## TiWO5 in Amm2, orthorhombic, (010) in-plane biaxial strain of -1%
SevenNet-l3i5 (machine-learned potential) results
volume: 13.2 Å³ per atom

## IrSbP in P21/c, monoclinic, (001) in-plane biaxial strain of +0.8%
HSE06 hybrid DFT results
calculated smallest direct gap: 1.525 eV
strain-induced change in total energy: 2.825 meV atom⁻¹
average in-plane normal stress (+ tensile, − compressive): 3.136 GPa

## In3Pt2Ga4 in C2/m, monoclinic, lattice fixed to that of Mg3Pt2Ga4
WC results
DOS within ~0.2 eV of EF: 0.416 states/eV per atom

## Y2CoPt in P4/mmm
r²SCAN+SOC results
DOS within ~0.2 eV of EF: 0.436 states/eV per atom
maximum local spin moment: 1.518 Bohr magnetons
magnitude of the largest atomic orbital magnetic moment: 0.056 Bohr magnetons